ilmenite-type SnZnO3, +3% biaxial strain parallel to (0001), zero out-of-plane strain
functional: DFT-PBEsol
remark: doubtful
hole effective mass (harmonic mean over directions): 2.649 m_e

monoclinic ordered Sn1.5Ge0.5SiN4 [#6]
functional: DFT-PBE
remark: doubtful
hole effective mass (harmonic mean over directions): 1.579 m_e

4H-SiC [P63mc], -2.4% biaxial strain in the (0001) plane
functional: GFN1-xTB (tight binding)
hole effective mass (harmonic mean over directions): 1.040 m_e
total energy per atom referenced to zero strain: 20.84 meV atom⁻¹
avg. in-plane stress (+ = tension): -12.76 GPa
measured: unstrained SiC (4H, P63mc): hole mass = 1 m_e (density-of-states)

tetragonal ordered SrZr0.5Ti0.5O3 [#127]
functional: LAK
remark: doubtful
hole effective mass (harmonic mean over directions): 1.795 m_e

Sc2GeSiO7 [Cm]
functional: mBJ
remark: doubtful
hole effective mass (harmonic mean over directions): 3.158 m_e

Cs2TaNbO6 [Pmm2]
functional: DFT-PBEsol
remark: doubtful
hole effective mass (harmonic mean over directions): 1.612 m_e

tetragonal ordered CuGa0.5Al0.5Se2 [#82]
functional: DFT-PBE
hole effective mass (harmonic mean over directions): 0.185 m_e

rhombohedral ordered YSc0.5In0.5N2 [#160], ε_biax = +1.2% in the (11-20) plane
functional: DFT-PBEsol
hole effective mass (harmonic mean over directions): 0.430 m_e
total energy per atom referenced to zero strain: 4.154 meV atom⁻¹
avg. in-plane stress (+ = tension): 4.343 GPa